First-principles data

When gaseous C7F8⁻ (doublet, anion of: octafluorotoluene) is calculated with ωB97X-D3(BJ), the minimum Hirshfeld spin population on any C atom is 0.03 and the maximum Hirshfeld net spin (α − β) at any one carbon centre is 0.36.
We ran PBEsol on Cl segregant at the N-terminated Rh(111)/WC-type TaN(0001) coincidence interface (one impurity atom per 1.00 nm², near-coincidence match of 16:13 surface cells, in-plane rotation 13.9°, misfit accommodated by straining TaN 1.5% and 1.5%) (remark: the same calculation in r2SCAN missed its lab check; an idealized interface, with no sites tried inside the TaN; the fracture surfaces are metastable) and found that its solute-induced change in the work of separation per solute atom in the Rice-Wang model, solute on the Rh side after fracture (negative = embrittling) is -3.34 eV.
When beta′-AgMg (Fuchs–Sondheimer p = 0, no grain-boundary scattering, averaged over orientations) is calculated with r2SCAN + a Boltzmann size-effect model (remark: not checked against measurements; its bulk resistivity comes from a calculation that missed its lab check), the electrical resistivity at T = 295 K for a square cross-section interconnect line with 5 nm width is 21.9 μΩ-cm, the electrical resistivity at T = 295 K for a square cross-section interconnect line with 10 nm width is 12.8 μΩ-cm, the electrical resistivity at T = 295 K for a square cross-section interconnect line with 20 nm width is 8.19 μΩ-cm and the electrical resistivity at T = 295 K for a square cross-section interconnect line with 50 nm width is 5.38 μΩ-cm.
When AlBrI2 on Al-terminated Al3Ti(110) is calculated with rev-vdW-DF2 (remark: this method missed its lab check on binding energies), the ΔG_ads (harmonic approximation, 200 °C, 10 Pa) is -0.99 eV, the ΔG_ads (harmonic approximation, 300 °C, 10 Pa) is -0.72 eV and the ΔG_ads (harmonic approximation, 400 °C, 10 Pa) is -0.45 eV.
We ran r2SCAN on Sc replacing Ti in anatase titanium(IV) oxide (space group I4_1/amd) and found that its shortest Sc–O separation, defect charge +3 is 1.93 angstrom and its Sc displacement from the ideal lattice site, charge state +3 is 0.14 angstrom.
We ran PBEsol on Mn on Al's site in Al (space group Fm-3m) (remark: this method missed its lab check) and found that its diagonal component of the isotropic elastic dipole tensor, P11 = P22 = P33 (positive for lattice expansion) is -5.3 eV.
When the reaction O-H* + HfCl4 → O-HfCl3* + HCl at a full inhibitor layer of (dimethylamino)trimethylsilane (bound by SiMe3(NMe2) + H* → SiC3H9* + C2H7N; 2.7 per nm²), less one molecule per cell, on amorphous Al2O3 with 7.2 OH/nm² (at a gas pressure of 10 Pa, in a 1.11 nm² simulation cell) is calculated with transition-state theory on rev-vdW-DF2//r2SCAN+rVV10 (remark: not checked against measurements; one patch of a glass that a learned potential made; the slab has a lower form; with estimated vibrations), the Arrhenius activation energy referenced to the adsorbed state at 250 °C is 0.90 eV, the log k (base 10, k in s⁻¹) for the surface reaction from the adsorbed state at 250 °C is 4.4, the log10 of the rate constant of the reverse reaction in s⁻¹ at 250 °C is 12.2 and the log10 of the reactive uptake coefficient at 250 °C is 0.0.
We ran PBEsol on a 6-atom Au cluster on θ-TaN(0001), with a full layer of NH in the places of the next N (unreacted with the surface) (remark: the same calculation in r2SCAN+rVV10 missed its lab check; a larger cell may hold a lower, longer shape; an idealized termination) and found that its energy of the heaped or upright form less the flat-lying form is 0.03 eV.
When Ni replacing Ta in hexagonal tantalum disilicide (space group P6_222) is calculated with RPBE + defect scattering theory (remark: not checked against measurements), the Δρ0,avg/c in the dilute limit is 83.4 μΩ cm per at.%.
When orthorhombic Au2BaIn2 (space group Pnma) (r²SCAN geometry, b < a < c setting) is calculated with r2SCAN, the Sharvin conductance per unit area through the (001) plane is 0.291 ×10¹⁵ S/m², the Sharvin conductance per unit area through the (100) plane is 0.327 ×10¹⁵ S/m², the Sharvin conductance per unit area through the (010) plane is 0.471 ×10¹⁵ S/m², the Sharvin conductance per unit area through the (110) plane is 0.454 ×10¹⁵ S/m², the Sharvin conductance per unit area through the (101) plane is 0.326 ×10¹⁵ S/m² and the Sharvin conductance per unit area through the (011) plane is 0.455 ×10¹⁵ S/m².
When Si on N's site next to interstitial O in beta-Si3N4 (space group P63/m) (charge -1, on the N site with 3 Si at 1.73 to 1.74 Å, atom: Si with 1 O at 1.64 Å and 3 Si at 2.13 to 2.14 Å, part of the defect) is calculated with PBEsol ΔSCF on r2SCAN geometries (remark: such values missed their lab check; the frozen core may make Si's shifts 10 to 20% too large), the ΔBE(Si 2p) vs. defect-free bulk is -3.85 eV.
We ran HSE06 on fluorine substituting for oxygen in amorphous indium gallium zinc oxide (In:Ga:Zn = 2:2:1) (mean over 3 sites with 3 In around the replaced O) (remark: a learned potential made the glass; not checked against measurements; some sites trap no further electrons; some of its traps are shallow in r2SCAN, and may ionise in a larger cell) and found that its (+/−) defect level below the bottom of the conduction band is -0.61 eV.